Simulation summary

Within r²SCAN+rVV10, the (001) surface of Bi4InS7 [Cm] (ending in S over Bi) is found to have a mean specific surface energy of 0.30 J/m2 and an average isotropic surface stress (positive = tensile) of 0.2 N/m.